r2SCAN meta-GGA gives Ge3Sn4 (C2/m) a shortest distance from Sn to another atom of 2.824 Å.